TiNbAu [P4/nmm], at 4 GPa | SCAN+rVV10 | density of states within about 0.2 eV of the Fermi level: 0.819 states/eV per atom
In2LuLa5N2 [I4/mmm, #139] | SCAN+rVV10 | density of states within about 0.2 eV of the Fermi level: 0.463 states/eV per atom
Y2BiSbSe6 [Pm], on the lattice of Y2BiSbS6 | r²SCAN | calculated smallest direct gap: 0.994 eV
Ti2Y [R-3m, #166], lattice fixed to that of YSc2 | r²SCAN | mean distance to the nearest neighbour: 3.089 Å | mean distance from the Ti site to its 12 nearest neighbours: 3.337 Å
Al2Ga2N3Sb [P3m1, #156], external pressure of 5 GPa | PBEsol | density of states within about 0.2 eV of the Fermi level: 0.156 states/eV per atom
TiZr4Zn3 [P4/mmm] | r2SCAN-L (remark: doubtful: it relaxed to a cell whose proportions differ from the given one's by over 8%) | formation energy: -0.2 eV per atom
Al2GeO5 [Cmcm] | HSE06 | calculated band gap: 6.0 eV
CsNaCd2As2 [P-3m1] | TASK | electron effective mass: 0.09 electron masses